Computed values

binary-encounter-Bethe (BEB) theory on Hartree-Fock orbitals with an ωB97M-V threshold gives gaseous In(CF3) (name: (trifluoromethyl)indium) (remark: not checked against measurements) a maximum total electron-impact ionization cross section of 8.32 Å² and a peak position of the electron-impact ionization cross section of 104 eV. PBE0-D3(BJ)//ωB97X-D3(BJ) predicts that electron-impact ion-pair formation from gas-phase Si(SiH₃)Cl₃ producing SiCl₃⁻ and SiH₃⁺ (remark: not checked against measurements) has a reaction threshold energy from thermochemistry at 0 K of 8.63 eV. hybrid DFT (HSE06) gives interstitial hydrogen near the interface between amorphous Al₂O₃ and the underlying amorphous InGa₃Zn₂O₈ (0.6 Å deep in the amorphous InGa₃Zn₂O₈ measured from interface #1, number of bonds: 1 to O for charge +1 e, 1 to Zn for charge -1 e) (remark: one site in one model; one charge is only metastable; this method missed its lab check) a thermodynamic transition level ε(+1/0) relative to the valence band maximum of amorphous InGa₃Zn₂O₈ of 5.46 eV, an E_C − E_t (+1/0, a-InGa₃Zn₂O₈) of -2.60 eV, a thermodynamic transition level ε(+1/0) relative to the valence band maximum of amorphous Al₂O₃ of 5.20 eV and an E_C − E_t (+1/0, a-Al₂O₃) of 0.23 eV. r2SCAN+rVV10//rev-vdW-DF2 predicts that the reaction Rh(C2H4)2(acac)* → Rh(C2H4)(acac)* + C2H4* on Rh(111) (acac: acetylacetonate) (remark: the same calculation in rev-vdW-DF2 missed its lab check; it probably has a faster way to split; DFT didn't follow the whole path; the slab's lower magnetic state isn't used) has a barrier height from the adsorbed reactant to the transition state of 0.44 eV and a transition-state level on the energy profile, with the gas-phase reactant as zero of -2.67 eV. HSE06 (partly with r2SCAN force constants) + T-matrix and Boltzmann transport predicts that vanadium on the In site in cubic InP in F-43m, No. 216 (charge q = 0, 2S = 2) (remark: the same calculation in r2SCAN missed its lab check; leaves out scattering by the defect's spin or reorientation) has a critical defect density n_c for a 10% loss of lattice thermal conductivity (LTC) at 300 K of 8.2e+18 cm⁻³ and a critical defect density n_c for a 50% loss of lattice thermal conductivity (LTC) at 300 K of 1.1e+20 cm⁻³. RPBE//r2SCAN+rVV10 gives the reaction Mo* + HCOOH(g) → Mo(HCOO)(g) + 0.5 H2(g) at the added Mo atom (originally bonded to 4 Mo) on Mo(110) with an adatom (1.75 nm² cell) (remark: not checked against measurements) an energy of the overall reaction per atom removed of 3.96 eV. DFT (r2SCAN) predicts that a pair made of Al on the Hf site and Al on the Hf site in m-HfO₂ (in the q = 0 charge state) has a q_Bader(O) averaged over 2 atoms 0.7 Å from the defect center of -0.81 e, a q_Bader(O) averaged over 2 atoms 2.7 Å from the defect center of -1.40 e, a q_Bader(O) averaged over 2 atoms 2.8 Å from the defect center of -1.43 e, a q_Bader(O) averaged over 2 atoms 3.0 Å from the defect center of -1.37 e, a q_Bader(O) averaged over 2 atoms 3.3 Å from the defect center of -1.39 e and a Bader partial charge q on one hafnium atom lying 3.3 Å from the defect center of 2.61 e. optB88-vdW//rev-vdW-DF2 gives the formation of SiI₃* and iPr-amd* from SiI₃N(C(CH₃)(NCH(CH₃)₂))(CH(CH₃)₂)* on the NiSi(111) surface terminated by Ni and Si atoms (iPr-amd: N,N'-diisopropylacetamidinate) (remark: not checked against measurements; a lower, chelated state may have been missed) an energy of reaction with all species adsorbed separately of -2.42 eV. LAK on r2SCAN geometries gives a Zn atom (bonded to 4 O at 1.98 to 2.08 Å) in amorphous In-Ga-Zn oxide (In:Ga:Zn = 2:1:3) (defect-free, quenched sample 1) (remark: such values missed their lab check; a learned potential made the glass) a ⁶⁷Zn NMR quadrupolar coupling parameter C_Q of 17.4 MHz. r2SCAN+rVV10 gives the band of the rock of SiH3 bonded to O (2 modes per cell) at the reacting site before the step O-SiH3* + H2O → O-SiH2(OH)* + H2 (earlier: SiH3(NiPr2) binds at O-H and loses NiPr2 as HNiPr2) on α-cristobalite SiO₂(101) with a single-silanol density of 4.9 nm⁻² (simulation cell of 1.6 nm²) (remark: not checked against measurements) a per-cell infrared absorption intensity for light polarized normal to the surface of 7.5 km/mol. r2SCAN ΔSCF gives an In atom (with a share of the trapped electrons; neighbours O at 2.20, 2.21, 2.30, 2.31 and 2.33 Å; nearest metal In at 2.85 Å; 4.74 Å from the defect) at interstitial H (charge -1; as a hydroxyl; nearest metals Zn at 2.6 Å, Ga at 2.6 Å, In at 2.8 Å, Ga at 2.9 Å and Zn at 3.3 Å) in amorphous In-Ga-Zn oxide (In:Ga:Zn = 3:2:1) (remark: not checked against measurements; a learned potential made the glass; metals trap two of the electrons, and in HSE06 such forms are almost never as stable as charge +1; includes a lasting rearrangement of the glass; without the cell's charged background, about 0.2 eV higher per unit of positive charge) an In 3d BE shift vs. mean In BE of the defect-free film of -0.41 eV. PBE0-D3(BJ) gives gaseous AsH2(OiPr) a dipole moment μ of 1.34 D, a HOMO energy, E_HOMO of -7.74 eV, a theoretical HOMO-LUMO energy gap of 7.24 eV, an E_ZPVE of 298.9 kJ/mol, a standard entropy S° at 298 K of 359 J/(mol K) and a harmonic frequency of the mode with the highest IR intensity of 2123 1/cm. r2SCAN ΔSCF gives a metal with a share of the trapped electrons at interstitial H (charge -1; with two electrons trapped on metals) in amorphous InGaZnO4 of low density (5.24 g/cm³) (remark: not checked against measurements; a learned potential made the glass; some sites may ionize in a larger cell; most sites include a lasting rearrangement of the glass; most sites are probably less stable than at charge +1) an intersite spread in the chemical shift of the Zn 2p photoelectron binding energy (1σ, restricted to the 4 sites where that atom is Zn) of 0.36 eV. PBEsol ΔSCF on r2SCAN+rVV10 geometries gives a Ti atom (bonded to 12 C) of gaseous bis(cyclopentadienyl)dimethyltitanium (TiCp2Me2) (isolated molecule) (remark: its calibration, in a metal, may not carry over; less sure for a transition metal in a compound) a Ti 2p3/2 XPS binding energy on the vacuum scale with single-line experimental calibration of 460.99 eV. r2SCAN+rVV10 gives ZrO₂ in the antipolar Pbca structure, dual-substituted on the cation sublattice with 3.12% Sc and 3.12% Nb (fully relaxed Zr₃₀ScNbO₆₄ supercell, one special quasi-random structure) a V/N_cation of 33.50 Å3. hybrid DFT (HSE06) gives Sb on the Ga site in wurtzite GaN a nearest-neighbour Sb–N distance, charge state +2 of 1.97 angstrom, a magnitude of the Sb displacement from its lattice site for defect charge +2 of 0.02 angstrom, a nearest-neighbour Sb–N distance, charge state +1 of 2.06 angstrom, a magnitude of the Sb displacement from its lattice site for defect charge +1 of 0.02 angstrom, a nearest-neighbour Sb–N distance, charge state 0 of 2.08 angstrom and a magnitude of the Sb displacement from its lattice site for defect charge 0 of 0.08 angstrom.